We ran WC on MgCdSe2 (space group P4/mmm) and found that its frequency of the lowest Γ-point optical mode (negative values denote imaginary frequencies) is 48.97 cm⁻¹.

We ran HSE06 on ordered Sn$_{0.5}$Ge$_{0.5}$S$_{2}$ (space group I-4) (biaxial ε$_{∥}$ = +1.5%, (100) plane) and found that its frequency of the lowest Γ-point optical mode (negative values denote imaginary frequencies) is 79.76 cm⁻¹.

When the sodium titanium fluoride Na$_{2}$TiF$_{6}$ (space group P-62m) (with the lattice vectors of Na$_{2}$ZrF$_{6}$) is calculated with PBEsol (remark: doubtful: two programs disagree under PBEsol), the frequency of the lowest Γ-point optical mode (negative values denote imaginary frequencies) is -148.7 cm⁻¹.

When the magnesium cadmium zinc selenide Mg$_{2}$CdZn$_{2}$Se$_{5}$ (space group R3m) (biaxial ε$_{∥}$ = +1%, (0001) plane) is calculated with r²SCAN, the frequency of the lowest Γ-point optical mode (negative values denote imaginary frequencies) is 32.16 cm⁻¹, the direction-averaged optical dielectric constant is 5.506 and the direction-averaged n(0) is 2.346.

When the zinc hafnium oxide Zn$_{2}$HfO$_{4}$ (space group Cmmm) is calculated with PBE0, the frequency of the lowest Γ-point optical mode (negative values denote imaginary frequencies) is 75.57 cm⁻¹.

Measurements on unstrained Nb2O5 (B, C2/c) find a refractive index of 2.64 (at 632.8 nm). We ran r2SCAN+D3(BJ) on the niobium oxide Nb$_{2}$O$_{5}$ (space group C2/m) (under uniaxial strain of +3% in the [001] direction) and found that its frequency of the lowest Γ-point optical mode (negative values denote imaginary frequencies) is 76.63 cm⁻¹, its direction-averaged optical dielectric constant is 4.029 and its direction-averaged n(0) is 2.007.

When InAl3As2Sb2 (space group R3m) (-1.5% biaxial strain in the (0001) plane) is calculated with r²SCAN, the frequency of the lowest Γ-point optical mode (negative values denote imaginary frequencies) is 41.74 cm⁻¹.

We ran MACE-MPA-0 (machine-learned potential) on Zn2In2O5 (space group R3m) and found that its frequency of the lowest Γ-point optical mode (negative values denote imaginary frequencies) is 59.28 cm⁻¹.

We ran rev-vdW-DF2 on V2W (space group I4/mmm) and found that its frequency of the lowest Γ-point optical mode (negative values denote imaginary frequencies) is 204.9 cm⁻¹.

When the tin lead silicide SnPbSi (space group Imm2) is calculated with PBEsol, the frequency of the lowest Γ-point optical mode (negative values denote imaginary frequencies) is 14.57 cm⁻¹.

When ordered ZrIn$_{0.5}$Al$_{0.5}$ (space group P4/mmm) (biaxial ε$_{∥}$ = +0.5%, (100) plane) is calculated with HSE06, the frequency of the lowest Γ-point optical mode (negative values denote imaginary frequencies) is 98.68 cm⁻¹.

When O1-NiO$_{2}$ (ε = +1.6% along [1-100], all other strain components zero) is calculated with r2SCAN+D3(BJ), the frequency of the lowest Γ-point optical mode (negative values denote imaginary frequencies) is 522.1 cm⁻¹.